DFT results

With GGA-PBE, we obtain for GeSiO4 (Cc) (+1.6% biaxial strain in the (001) plane) a calculated smallest direct gap of 4.115 eV.

Calculations on tetragonal Y2PdCdSn4 (P4/mmm, #123) with GGA-PBEsol yield a density of states within about 0.2 eV of the Fermi level of 0.456 states/eV per atom.

With PBE+D3, we obtain for MgZn<sub>3</sub>O<sub>4</sub> (magnesium zinc oxide) (Pm) (applied [100]–[001] shear of +3%) an electron effective mass of 0.21 m_e.

With PBE+U, we obtain for Ba<sub>2</sub>Sc<sub>2</sub>NiO<sub>6</sub> (barium scandium nickel oxide) (I4mm) a largest spin moment on one atom of 1.790 μB.

With GGA-PBE, we obtain for Fe<sub>2</sub>CoCu intermetallic (P2/m) a magnetic moment of 1.68 μB/atom.

With PET-OMAD-S (machine-learned potential), we obtain for TlSe-type InGaSe2 (I4/mcm) (-4.5% biaxial strain in the (100) plane) a volume of 23.4 Å³/atom.

With rev-vdW-DF2, we obtain for NbW2ReS8 (Pmm2) a lattice constant a of 3.181 Å, a lattice constant b of 12.41 Å, a lattice constant c of 5.513 Å, a density of 6.893 g/cm³ and a mean distance to the nearest neighbour of 2.413 Å.

Calculations on Co<sub>2</sub>AgAl<sub>3</sub> intermetallic (Cm) (at a pressure of 4.5 GPa) with WC yield a density of states within about 0.2 eV of the Fermi level of 0.536 states/eV per atom.

Calculations on Sr<sub>2</sub>MgB<sub>2</sub>Se<sub>6</sub> (C2/m) with GGA-PBEsol yield an electron effective mass of 0.58 m_e.

Calculations on Cs<sub>2</sub>MnFeS<sub>4</sub> (cesium manganese iron sulfide) (Imm2) (ε<sub>biax</sub> = -1% in the (001) plane) with PET-OMat-S (machine-learned potential) (remark: not the ground state) yield an energy relative to the unstrained cell of 0.513 meV/atom and a mean in-plane stress, positive in tension of -0.290 GPa.

With PET-MAD-S 1.6+D3(BJ) (machine-learned potential), we obtain for In3Ga2AlP6 (Cm) a lowest optical phonon at the zone centre (negative if imaginary) of 60.93 cm⁻¹.

With r2SCAN meta-GGA, we obtain for Ni<sub>6</sub>GaSi (nickel gallium silicide) (P4/mmm) (uniaxially strained by +2% along [110], zero transverse strain) a density of states within about 0.2 eV of the Fermi level of 0.907 states/eV per atom.

With DFT-LDA, we obtain for Ba<sub>4</sub>Bi<sub>2</sub>O (barium bismuth oxide) (I4/mmm) a shear modulus (Hill average) of 22.08 GPa, a Young's modulus (Hill average) of 56.47 GPa, an elastic constant C11 of 83.90 GPa, an elastic constant C12 of 24.99 GPa and an elastic constant C13 of 23.94 GPa.

Calculations on CdZnAs4 (F222) with r2SCAN meta-GGA (remark: without LO-TO splitting) yield a highest zone-center phonon of 261 cm-1.

Calculations on Sr3Hf2PbO9 (P-3m1) with SevenNet-0 (machine-learned potential) (remark: without LO-TO splitting) yield a highest zone-center phonon of 812 cm-1.

When unstrained TaN (phase not stated) is measured, the bulk modulus is 288 GPa. Calculations on TaN (tantalum nitride) (P-6m2) (with the lattice vectors of VN) with PET-OMat-S (machine-learned potential) yield a bulk modulus of 863 GPa.